{"formula": "4H-SiC (P63mc) with Te on 2.08% of the Si sites (1.0×10²¹ cm⁻³)", "case": "periodic array of neutral dopants, site beside 4 C (hexagonal), at the undoped r2SCAN lattice, site symmetry 3m, no spin-orbit coupling", "xc": "TASK on r2SCAN geometries", "remark": "not checked against measurements; another form is close in energy, and other methods may prefer it", "computed mean energy of the Te p level in the gap (above the valence band edge) [eV]": 1.99, "computed bottom of the Te p level in the gap (above the valence band edge) [eV]": 1.70, "computed top of the Te p level in the gap (above the valence band edge) [eV]": 2.07, "occupation of the Te p level between the VBM and CBM [%]": 100, "share on Te of the Te p level in the gap [%]": 33}
{"formula": "4H-SiC (space group P6₃mc) in which Te replaces 2.78% of the Si atoms (1.3×10²¹ cm⁻³)", "case": "neutral dopants periodically arranged on quasi-cubic sites (4 C neighbors, Cs symmetry), undoped lattice constants from r2SCAN, SOC omitted", "xc": "HSE06 on r2SCAN geometries", "remark": "not checked against measurements; another form is close in energy, and other methods may prefer it", "computed mean energy of the Te p level in the gap (above the valence band edge) [eV]": 2.07, "computed bottom of the Te p level in the gap (above the valence band edge) [eV]": 1.92, "computed top of the Te p level in the gap (above the valence band edge) [eV]": 2.21, "occupation of the Te p level between the VBM and CBM [%]": 100, "share on Te of the Te p level in the gap [%]": 33}
{"formula": "4H-SiC (P63mc) with Te on 6.25% of the C sites (3.0×10²¹ cm⁻³)", "case": "periodic array of neutral dopants, site beside 4 Si (hexagonal), at the undoped r2SCAN lattice, site symmetry 3m, no spin-orbit coupling", "xc": "HSE06 on r2SCAN geometries", "remark": "not checked against measurements; another form is close in energy, and other methods may prefer it; the valence band edge is ill-defined", "computed mean energy of the Te p level in the gap (above the valence band edge) [eV]": 0.64, "computed bottom of the Te p level in the gap (above the valence band edge) [eV]": 0.62, "computed top of the Te p level in the gap (above the valence band edge) [eV]": 0.68, "occupation of the Te p level between the VBM and CBM [%]": 100, "share on Te of the Te p level in the gap [%]": 43}
{"formula": "4H polytype of SiC (P6₃mc) in which tellurium occupies 1.56% of the silicon sites (7.6×10²⁰ dopants per cm³)", "case": "neutral dopant in a periodic supercell, hexagonal site with 4 C neighbors, undoped r2SCAN lattice parameters, 3m site symmetry, without SOC", "xc": "TASK on r2SCAN geometries", "remark": "not checked against measurements; another form is close in energy, and other methods may prefer it", "computed mean energy of the Te p level in the gap (above the valence band edge) [eV]": 2.00, "computed bottom of the Te p level in the gap (above the valence band edge) [eV]": 1.73, "computed top of the Te p level in the gap (above the valence band edge) [eV]": 2.09, "occupation of the Te p level between the VBM and CBM [%]": 100, "share on Te of the Te p level in the gap [%]": 33}
{"formula": "4H polytype of SiC (P6₃mc) in which tellurium occupies 0.781% of the silicon sites (3.8×10²⁰ dopants per cm³)", "case": "neutral dopant in a periodic supercell, hexagonal site with 4 C neighbors, undoped r2SCAN lattice parameters, 3m site symmetry, without SOC", "xc": "TASK on r2SCAN geometries", "remark": "not checked against measurements; another form is close in energy, and other methods may prefer it", "computed mean energy of the Te p level in the gap (above the valence band edge) [eV]": 1.99, "computed bottom of the Te p level in the gap (above the valence band edge) [eV]": 1.74, "computed top of the Te p level in the gap (above the valence band edge) [eV]": 2.12, "occupation of the Te p level between the VBM and CBM [%]": 100, "share on Te of the Te p level in the gap [%]": 33}